Computed values

magnesium oxide (MgO), vanadium-for-magnesium substitution, q = +1, S = 1, ~D$_{4h}$ symmetry | PBEsol on HSE06 geometries | net unpaired spin on all magnesium atoms combined: 0.03 electrons | net unpaired spin on all oxygen atoms combined: 0.18 electrons | net unpaired spin on all vanadium atoms combined: 1.79 electrons